| Compound | Case | Functional | Remark | Result |
|---|---|---|---|---|
| elementary step CH2CCHC(CH2)O* + * → CH2C(O)CHCCH* + H* on NiAl(100) with Al termination | - | rev-vdW-DF2 | not checked against measurements | ΔE of reaction with adsorbates at infinite separation -0.32 eV |
| dissociation of adsorbed Si3H8 into SiH3SiH2SiH2* and H* on the Ru/Si-terminated (110) surface of CsCl-type RuSi at an extra Si precoverage of 14.4 nm⁻² | 0.97 nm² of surface per periodic cell | RPBE//rev-vdW-DF2 | not checked against measurements; the surface itself rearranges | ΔE of reaction with adsorbates at infinite separation -0.44 eV |
| dissociation of adsorbed CH3CH2I into adsorbed CH2CH2I and H on PF3-precovered Rh(111) (3.0 PF3 per nm²) | 1.01 nm² of surface per periodic cell | r2SCAN+rVV10//rev-vdW-DF2 | not checked against measurements; an adsorbed state may be short-lived; the slab's lower magnetic state isn't used | ΔE of reaction with adsorbates at infinite separation 0.23 eV |
| otherwise hydrogen-terminated Ge(001) 2x1 surface | reaction F* + H* → HF(g) (recombinative desorption) at neighbouring atoms of two dimers in one row (Ge-F and Ge-H), cell cross-section 2.56 nm² parallel to the surface | RPBE//r2SCAN+rVV10 | not checked against measurements | reaction energy to the separated products 1.41 eV; reaction energy, final state = products on the surface before desorption 1.30 eV; desorption energy of the volatile product 0.11 eV |
| reaction HI* → H* + I* on Ru(0001) precovered with 1.3 dmpd per nm² | 1.59 nm² cell, dmpd: 2,4-dimethylpentadienyl | RPBE//rev-vdW-DF2 | not checked against measurements; an adsorbed state may be short-lived | ΔE of reaction with adsorbates at infinite separation -2.20 eV |
| bond scission of adsorbed CCCHCHO that gives CHCHCC* and O* on iridium (100) | - | rev-vdW-DF2 | not checked against measurements | ΔE of reaction with adsorbates at infinite separation -0.26 eV |
| CH3CCHC(CH3)O* → CH3C(O)CHCCH2* + H* on η2-CuAl(001) (Al/Cu-terminated, axis convention b < c < a) | - | RPBE//rev-vdW-DF2 | not checked against measurements | ΔE of reaction with adsorbates at infinite separation 0.08 eV |
| otherwise hydrogen-terminated Ge(001) 2x1 surface | reaction CH3* + H* → CH4(g) (recombinative desorption) at the two atoms of one dimer (Ge-CH3 and Sn-H), cell cross-section 2.56 nm² parallel to the surface | rev-vdW-DF2//r2SCAN+rVV10 | not checked against measurements; the surface rearranged as it relaxed | reaction energy to the separated products 0.30 eV; reaction energy, final state = products on the surface before desorption 0.14 eV; desorption energy of the volatile product 0.16 eV |
| splitting of surface-bound SiBr3 into surface-bound SiBr2 and one bromine adatom on the molybdenum/silicon-terminated (110) face of tetragonal MoSi2 | - | optB88-vdW//rev-vdW-DF2 | not checked against measurements | ΔE of reaction with adsorbates at infinite separation -0.44 eV |
| reaction Co(iPr-amd)2* + H* → Co(iPr-amd)* + HiPr-amd* on Co/Si-terminated CoSi2(110) | HiPr-amd: N,N'-diisopropylacetamidine, iPr-amd: N,N'-diisopropylacetamidinate | r2SCAN+rVV10//rev-vdW-DF2 | this method puts whole depositions too far uphill | ΔE of reaction with adsorbates at infinite separation -3.11 eV |
| Si0.5Ge0.5(100)-(2×1) surface, each dimer atom capped by one Cl | etch step (*Ge)(*Si)(*SiCl)GeCl + Cl(g) → (*Si)(*SiCl)GeCl2 + *Ge• (Cl• breaking the Ge-Ge back bond), at a site where one Ge atom starts bonded to Cl at 2.16, Si at 2.41, Si at 2.47, Ge at 2.44 Å, 1.22 nm² cell | rev-vdW-DF2//r2SCAN+rVV10 | not checked against measurements; its electronic state is in doubt; one random arrangement of the alloy; other bonds change too; without the halogen atom's spin-orbit coupling | E(product) − E(separated reactants) -1.39 eV |
| the reaction SiF* + H* → HF* + Si* on Si-terminated ZrSi2(021) (axes c < a < b) | - | RPBE//rev-vdW-DF2 | not checked against measurements | ΔE of reaction with adsorbates at infinite separation 1.64 eV |
| (110) facet of CuCl | ligand transfer Cl* + Hdmae → dmae* + HCl (dmae = 2-dimethylaminoethoxide), which hands dmae to a top Cu atom (originally bonded to 3 Cl), simulation cell with a 1.60 nm² cross-section parallel to the surface | rev-vdW-DF2//r2SCAN+rVV10 | not checked against measurements; the product has a lower form; the whole slab distorted, so it may not be the real surface | E_rxn, isolated reactants to isolated products 1.01 eV; energy to desorb the gaseous product 0.42 eV |
| otherwise H-terminated 3C-SiC(001)-(2×1) surface | reaction H(g) + NH2* → NH* + H2(g) (abstraction by a radical) at a surface Si atom, neighbouring Si capped by H, 1.52 nm² simulation cell | RPBE//r2SCAN+rVV10 | not checked against measurements | energy of reaction between isolated reactants and isolated products -0.35 eV; E(adsorbed products) − E(separated reactants), before desorption -0.34 eV; desorption energy of the volatile product -0.01 eV |
| amorphous SiO2 (OH/Si = 1/6, modeled as Si36O75H6) | reaction Si-OH + H2S → Si-SH + H2O of one molecule with one Si-OH bond, attack at Si with 4 O nearest neighbors, breaking a typical 1.62 Å bond to O, which has 1 H and 1 Si as neighbors and a bond angle of 114° | r2SCAN+rVV10 | this method missed its lab check on reaction energies; the glass is a bond-switching model | ΔEr (free gas + empty glass → reacted glass + free gaseous byproduct, < 0 if favorable) 0.69 eV |
| reaction Al(CH3CH(CH2)CH3)(CH3O)* → Al(CH3CH(CH2)CH3)* + CH3O* on Al-terminated D023-ZrAl3(110) | - | r2SCAN+rVV10//rev-vdW-DF2 | this method puts whole depositions too far uphill | ΔE of reaction with adsorbates at infinite separation 0.20 eV |
| NH2/NH-terminated β-Si3N4(0001) (6.0 and 6.0 nm⁻², respectively) | reaction N-H* + N-Ti(OiPr)3* → (N)2Ti(OiPr)2* + iPrOH (later ligand exchange; following N-H* + Ti(OiPr)4 → N-Ti(OiPr)3* + iPrOH; the grafted Ti is bonded to one NH of the surface), calculated in a cell of 1.50 square nanometers | rev-vdW-DF2//r2SCAN+rVV10 | not checked against measurements; may be largely strain | reaction energy to the separated products 1.46 eV; reaction energy excluding product desorption 0.87 eV; energy of desorption of the volatile reaction product 0.59 eV |
| α-cristobalite SiO2(101) with a single-silanol surface concentration of 4.9 × 10¹⁴ cm⁻² | reaction O-Zr(NMe2)3* + N2H4 → O-Zr(NMe2)2(NHNH2)* + HNMe2 (co-reactant's ligand exchange; following O-H* + Zr(NMe2)4 → O-Zr(NMe2)3* + HNMe2; the grafted Zr is bonded to one O and one OH of the surface), calculated in a cell of 1.63 square nanometers | r2SCAN+rVV10 | not checked against measurements; other bonds change too; the starting surface has a lower form | E(separated products) − E(separated reactants) -0.40 eV; energy of reaction with all products still adsorbed, relative to the isolated reactants -1.00 eV; energy of desorption of the volatile reaction product 0.60 eV |
| the reaction cyclo[CH2CH2CHCHCH2CHCHCH]* → cyclo[CCHCH2CH2CHCHCH2CH]* + H* on Pt(111) | - | rev-vdW-DF2 | not checked against measurements | ΔE of reaction with adsorbates at infinite separation 0.06 eV |
| the reaction Si3H8* + Br* → SiH3SiH2SiH2* + HBr* on Si-terminated tetragonal WSi2(112) precovered with 6.4 Br per nm² | 1.24 nm² cell | optB88-vdW//rev-vdW-DF2 | not checked against measurements; the surface itself rearranges; the layer rearranges into a higher form than its reference, and a lower one may exist; the layer rearranges into a lower form than its reference; the layer has a lower arrangement that the search missed | ΔE of reaction with adsorbates at infinite separation 1.55 eV |
| elementary step cyclo[C(CH3)(SiI)CHCHCHCH]* → MeCp* + SiI* on ScSi(010) with mixed Sc/Si termination (cell axes ordered c < a < b) | - | rev-vdW-DF2 | not checked against measurements | ΔE of reaction with adsorbates at infinite separation -3.13 eV |
| bare GaN(10-10) | reaction H2O → OH* + H* (dissociative adsorption), 0.99 nm² cell | ωB97M-V//r2SCAN+rVV10 | not checked against measurements | energy of the product relative to the separated reactants -2.14 eV; reaction energy for the lowest-energy site found, from separated reactants to product -2.50 eV |
| Ti(0001) with 7.6 F per nm² on its terrace | etch step *TiF3 + *F → TiF4(g) (the Ti is an adatom, and takes F from the terrace), 1.19 nm² cell | RPBE//r2SCAN+rVV10 | not checked against measurements; its electronic state is in doubt; r2SCAN+rVV10's magnetism here may be an artefact | reaction energy to the separated products 2.22 eV; ΔEr for forming the adsorbed products, before they desorb 0.38 eV; energy to desorb the gaseous product 1.84 eV |
| a-C:H with a hydrogen content of 36 at.% (simulation cell C96H54) | reaction C-C + HBr → C-Br + H-C of one molecule with one C-C bond, reaction at one typical bond 1.58 Å long, with 2 H and 2 C around the attacked carbon and 1 H and 3 C around the outgoing one, whose remaining bonds lie 101°, 106° and 113° from the reacting bond | rev-vdW-DF2 on r2SCAN+rVV10 geometries | the same calculation in r2SCAN+rVV10 missed its lab check on reaction energies; the glass is a bond-switching model | reaction energy relative to the gas-phase molecule and the pristine glass (negative = exothermic) -0.05 eV |
| dissociation of adsorbed HCl into Cl and H on the mixed Ni/Si-terminated (111) surface of NiSi at a precoverage of 6.9 Cl per nm² | 1.16 nm² of surface per periodic cell | RPBE//rev-vdW-DF2 | not checked against measurements; the layer rearranges into a higher form than its reference, and a lower one may exist | ΔE of reaction with adsorbates at infinite separation -0.18 eV |
| surface reaction cyclo[CH2CH2CH2CH2CH2]* → cyclo[CH2CH2CH2CH2CH]* + H* over the Si-terminated (110) plane of Mo5Si3 | - | RPBE//rev-vdW-DF2 | not checked against measurements | ΔE of reaction with adsorbates at infinite separation -0.10 eV |
| elementary step *Si3H8 → *SiH3SiH2SiH2 + *H on Si-terminated C54-TiSi2(111) in the presence of 4.4 preadsorbed CH3CH(CH3)O per nm² | 1.36 nm² of surface per periodic cell | optB88-vdW//rev-vdW-DF2 | not checked against measurements; the surface itself rearranges; the layer rearranges into a lower form than its reference; an adsorbed state may be short-lived; it may split as it lands; the layer rearranges into a higher form than its reference, and a lower one may exist; the layer has a lower arrangement that the search missed; the search may have missed a lower arrangement of the layer | ΔE of reaction with adsorbates at infinite separation 0.41 eV |
| Al-adatom-stabilized clean AlN(0001)-(2×2) surface | reaction HCl(g) → Cl* + H* (dissociative adsorption; Cl goes to the Al rest atom and H to the Al adatom) at an adatom and the nearest rest atom (bare Al and bare Al), cell cross-section 1.00 nm² parallel to the surface | HSE06-D3(BJ)//r2SCAN+rVV10 | not checked against measurements | energy of the product relative to the separated reactants -3.10 eV |
| clean a-Al2O3 surface | etch step *AlBr + HBr(g) → *AlBr-Br + H (on 1 Br) (HBr splitting its H-Br bond; once the site has reacted with 1 HBr), before the step the site Al has bonds of 1.71, 1.79 and 1.82 (to O) and 2.27 Å (to Br), 1.11 nm² slab cell | RPBE//r2SCAN+rVV10 | not checked against measurements; one patch of a glass that a learned potential made; other bonds change too; the product isn't quite the equation's | E(product) − E(separated reactants) -0.09 eV |
| HfN(100), Hf/N-terminated: cyclo[C(CH3)CH2CH2CH2CH2]* → cyclo[C(CH3)CH2CH2CH2CH]* + H* | - | optB88-vdW//rev-vdW-DF2 | not checked against measurements | ΔE of reaction with adsorbates at infinite separation 0.10 eV |
| clean Si(001)-2×1 | reaction Ge2H6(g) → Ge2H5* + H* (dissociative adsorption) at facing atoms of two dimer rows (bare Si and bare Si), 2.36 nm² cell | HSE06-D3(BJ)//r2SCAN+rVV10 | not checked against measurements; a state with two lone dangling bonds may have a lower, spin-polarized form | energy of reaction from isolated reactants to product -2.67 eV |
| SiH2Cl2* dissociation into SiHCl2* and H* on Si-terminated Mo3Si(110) with 17.7 preadsorbed Mo atoms per nm² | 1.35 nm² of surface per periodic cell | rev-vdW-DF2 | not checked against measurements; an adsorbed state may be short-lived; it may split as it lands | ΔE of reaction with adsorbates at infinite separation -2.45 eV |